Computed values

* O vacancy near an interface of the La-doped HfO₂/SiO₂ bilayer on Si(001), 1.0 Å into the amorphous HfO2 from interface 2, the first interface of SiO2 with HfO2, total charge +1, reaction: H in the O vacancy → the vacancy + H on a nearby anion: r2SCAN + transition-state theory with a kT/h prefactor (remark: one path at one site in one model; not checked against measurements) log10(k_f/s⁻¹) with zero-point energy correction at 125 °C -5.6, log10(k_f/s⁻¹) with zero-point energy correction at 400 °C 2.2, log10 k_r (s⁻¹, ZPE-corrected, T = 125 °C) 8.0, log10 k_r (s⁻¹, ZPE-corrected, T = 400 °C) 10.3
* SiO₂ on biaxially strained Si₀.₅Ge₀.₅(001) (in-plane lattice constant of Si), Si dangling bond (backed by two Si and one Ge, a model of the Pb1 centre) near the interface, 1.0 Å into the Si0.5Ge0.5 from interface 1, total charge 0, reaction: Si• + HCl → Si-Cl + H: HSE06 + transition-state theory with a kT/h prefactor (remark: one path at one site in one model; a route with other bond changes is lower; not checked against measurements) log10(k_f/s⁻¹) with zero-point energy correction at 125 °C -6.1, log10(k_f/s⁻¹) with zero-point energy correction at 400 °C 1.9, log10 k_r (s⁻¹, ZPE-corrected, T = 125 °C) 7.8, log10 k_r (s⁻¹, ZPE-corrected, T = 400 °C) 10.1
* V_O near the a-Al₂O₃/a-SiO₂ interface, 6.1 Å into the amorphous SiO2 from interface 1, total charge +1, reaction: among the atoms of Si-H-Si, a step that breaks Si-H and forms O-H: HISS + transition-state theory with a kT/h prefactor (remark: one path at one site in one model; a more direct path may be much lower; may include a change elsewhere in the stack; more than one step, with one saddle converged; a lower spin state wasn't relaxed; not checked against measurements) log10(k_f/s⁻¹) with zero-point energy correction at 125 °C -31.8, log10(k_f/s⁻¹) with zero-point energy correction at 400 °C -13.3, log10 k_r (s⁻¹, ZPE-corrected, T = 125 °C) -0.2, log10 k_r (s⁻¹, ZPE-corrected, T = 400 °C) 5.4
* interfacial As dangling bond (two Ga and one As back-bond) in Al₂O₃ on As-terminated GaAs(001), 1.6 Å into the GaAs from interface 2, the lower As-terminated (001) face of GaAs against Al2O3, total charge +1, reaction: As-H + H on an anion → bare As + H2: HSE06 + transition-state theory with a kT/h prefactor (remark: one path at one site in one model; the bonds that change differ from those named; an end point may not be fully relaxed; more than one step, with one saddle converged; not checked against measurements) log10(k_f/s⁻¹) with zero-point energy correction at 125 °C 4.0, log10(k_f/s⁻¹) with zero-point energy correction at 400 °C 7.9
* silicon dangling bond backed by one germanium, one oxygen and one silicon atom near the interface of HfO₂/SiO₂ on Si₀.₅Ge₀.₅(001) strained to the silicon lattice, 0.4 Å into the Si0.5Ge0.5 from interface 4, the lower (001) face of Si0.5Ge0.5 against SiO2, total charge 0, reaction: Si• + H2O → Si-OH + H: HSE06 + transition-state theory with a kT/h prefactor (remark: one path at one site in one model; the molecule starts bonded to another atom; the released atom ends up bonded, not free; not checked against measurements) log10(k_f/s⁻¹) with zero-point energy correction at 125 °C -2.5, log10(k_f/s⁻¹) with zero-point energy correction at 400 °C 4.0
* an O vacancy near the interface of SiO2 on Si(001) (model 2), 1.4 Å into the Si from interface 1, total charge 0, reaction: Si-Si + H2S → Si-SH + H-Si: r2SCAN+rVV10 + transition-state theory with a kT/h prefactor (remark: one path at one site in one model; may include a change elsewhere in the stack; not checked against measurements) log10(k_f/s⁻¹) with zero-point energy correction at 125 °C 0.4, log10(k_f/s⁻¹) with zero-point energy correction at 400 °C 5.8, log10 k_r (s⁻¹, ZPE-corrected, T = 125 °C) -6.5, log10 k_r (s⁻¹, ZPE-corrected, T = 400 °C) 1.6
* near-interface Ge dangling bond backed by three O, GeO₂ on Ge(001), 3.7 Å into the amorphous GeO2 from interface 2, total charge 0, reaction: Ge• + HF → Ge-F + H: r2SCAN + transition-state theory with a kT/h prefactor (remark: one path at one site in one model; not checked against measurements) log10(k_f/s⁻¹) with zero-point energy correction at 125 °C -5.6, log10(k_f/s⁻¹) with zero-point energy correction at 400 °C 2.2, log10 k_r (s⁻¹, ZPE-corrected, T = 125 °C) 7.8, log10 k_r (s⁻¹, ZPE-corrected, T = 400 °C) 10.1